First-principles data

| crystal | space group | case | method | remark | result |
|---|---|---|---|---|---|
| LiThNSe | No. 166 | +6.75% shear, axes [11-20] and [1-100] | DFT-r2SCAN | - | strain energy per atom 11.93 meV per atom; shear stress τ 2.948 GPa |
| scandium indium gallium nitride (ScIn2GaN4) | No. 12 | +3% (010) biaxial strain, out-of-plane dimension fixed | DFT-PBEsol | doubtful: two programs disagree under PBEsol | strain energy per atom 26.57 meV per atom |
| CaMg2Ag2 intermetallic | No. 139 | (100) biaxial strain, ε = +2% | PET-OMat-S (machine-learned potential) | - | strain energy per atom 0.606 meV per atom; mean in-plane normal stress in the tension-positive convention 0.172 GPa |
| wurtzite InAs | P63mc | -1% uniaxial strain along [11-20] | PET-MAD-S 1.6 (machine-learned potential) | - | strain energy per atom 0.646 meV per atom; uniaxial stress σ (positive in tension) -0.719 GPa |
| Ge5SnS5Te | No. 156 | -3.6% (0001) biaxial strain, out-of-plane dimension fixed | r2SCAN+rVV10 | doubtful: it relaxed to a cell whose proportions differ from the given one's by over 8% | strain energy per atom 9.477 meV per atom; mean in-plane normal stress in the tension-positive convention -2.480 GPa |
| HfTi2SiC4 | No. 156 | (0001) biaxial strain, ε = +0.8% | DFT (LDA) | - | strain energy per atom 1.019 meV per atom; mean in-plane normal stress in the tension-positive convention 1.808 GPa |
| lithium radium antimonide (Li4RaSb2) | No. 166 | (0001) biaxial strain, ε = -0.5% | DFT-r2SCAN | - | strain energy per atom 0.322 meV per atom; mean in-plane normal stress in the tension-positive convention -0.403 GPa |
| tungsten | No. 229 | uniaxial strain ε = +0.5% along [111] | EAM (force field) | - | strain energy per atom 0.477 meV per atom; uniaxial stress σ (positive in tension) 1.948 GPa |
| HfSeH2 | R-3m | -2% biaxial strain in the (0001) plane | r2SCAN+D3(BJ) | - | strain energy per atom 8.529 meV per atom; mean in-plane normal stress in the tension-positive convention -5.586 GPa |
| cubic double perovskite strontium aluminum niobate | - | (110) biaxial strain, ε = +0.5% | DFT (LDA) | - | strain energy per atom 0.594 meV per atom; mean in-plane normal stress in the tension-positive convention 1.946 GPa |
| Li5NBr2 | No. 71 | +1.12% shear, axes [010] and [100] | DFT-r2SCAN | - | strain energy per atom 0.165 meV per atom; shear stress τ 0.275 GPa |
| SnGe5Si2 | No. 35 | (001) biaxial strain, ε = +1.5% | DFT-r2SCAN | - | strain energy per atom 4.347 meV per atom; mean in-plane normal stress in the tension-positive convention 1.929 GPa |
| Mg2SeTe | No. 166 | uniaxial strain ε = +1% along [1-100] | DFT-r2SCAN | - | strain energy per atom 0.667 meV per atom; uniaxial stress σ (positive in tension) 0.927 GPa |
| aluminum nitride | No. 225 | (001) biaxial strain, ε = -1.2% | WC | - | strain energy per atom 3.892 meV per atom; mean in-plane normal stress in the tension-positive convention -6.489 GPa |
| nitrogen | No. 15 | uniaxial strain ε = -2% along [001] | rev-vdW-DF2 | - | strain energy per atom 0.120 meV per atom; uniaxial stress σ (positive in tension) -0.063 GPa |
| zincblende mercury selenide | No. 216 | uniaxial strain ε = -0.5% along [111] | PBEsol+D3(BJ) | - | strain energy per atom 0.133 meV per atom; uniaxial stress σ (positive in tension) -0.270 GPa |
| Na2LiInBr2Cl4 | P1 | +0.8% uniaxial strain along [100] | DFT (LDA) | - | strain energy per atom 0.159 meV per atom; uniaxial stress σ (positive in tension) 0.259 GPa |
| TeSe2 | No. 12 | (100) biaxial strain, ε = -4.5% | DFT (LDA) | - | strain energy per atom 30.26 meV per atom; mean in-plane normal stress in the tension-positive convention -3.494 GPa |
| hafnium cobalt nickel silicide (HfCoNiSi3) | No. 160 | (0001) biaxial strain, ε = -1% | PET-OMAD-S (machine-learned potential) | - | strain energy per atom 1.869 meV per atom; mean in-plane normal stress in the tension-positive convention -2.177 GPa |
| ZnTe | F-43m | +1.5% shear strain between [001] and [110] | Stillinger-Weber (force field) | - | strain energy per atom 0.455 meV per atom; shear stress τ 0.338 GPa |
| ZnGa2SiAs4 | No. 121 | (100) biaxial strain, ε = +1% | OFR2 | - | strain energy per atom 1.477 meV per atom; mean in-plane normal stress in the tension-positive convention 1.220 GPa |
| cesium rubidium potassium sulfide (CsRb2KS2) | No. 115 | uniaxial strain ε = +1.2% along [100] | DFT-r2SCAN | - | strain energy per atom 0.296 meV per atom; uniaxial stress σ (positive in tension) 0.201 GPa |
| zinc-blende GaN | F-43m | +2.25% uniaxial strain along [111], other dimensions held | GFN1-xTB (tight binding) | - | strain energy per atom 3.754 meV per atom; uniaxial stress σ (positive in tension) 4.035 GPa |
| cadmium hafnium tin oxide (Cd2HfSnO6) | No. 146 | (0001) biaxial strain, ε = +3% | DFT-r2SCAN | - | strain energy per atom 23.36 meV per atom; mean in-plane normal stress in the tension-positive convention 9.767 GPa |